GaSe:N ([N] = 10^17.6 cm⁻³, growth temperature 900 °C, anion share 1)
functional: VASP (PBEsol with hybrid band edges)
log10 of the free hole concentration p in cm⁻³: 13.41
chemical-potential supersaturation: 0.713 eV

MoS2–WS2 alloy (30% WS2) doped with Nb to 10^20.7 cm⁻³, grown at 1100 °C, anion share 0.75 and a hydrogen partial pressure of 10^−4 bar, with a post-growth anneal at 675 °C
functional: VASP (PBEsol with hybrid band edges)
remark: hydrogen from H2 or its compound with the anion, whichever gives it the lower chemical potential
log10 of the free hole concentration p in cm⁻³: 20.70
acceptor level EA: 0.180 eV

B-doped diamond (C) with N_B = 10^19.5 cm⁻³ and T_growth = 1700 °C
functional: VASP (PBEsol with hybrid band edges)
log10 of the free hole concentration p in cm⁻³: 17.32
log₁₀ solid solubility (cm⁻³): 19.76
chemical-potential supersaturation: -0.178 eV

gallium-doped silicon with a dopant concentration of 10^20.37 cm⁻³, grown at 1200 °C under a hydrogen partial pressure of 10^0 bar and subsequently annealed at 600 °C
functional: VASP (PBEsol with hybrid band edges)
log10 of the free hole concentration p in cm⁻³: 20.37
acceptor level EA: 0.0431 eV
common logarithm of the compensating charge per cubic centimetre: 17.85
chemical-potential supersaturation: 0.200 eV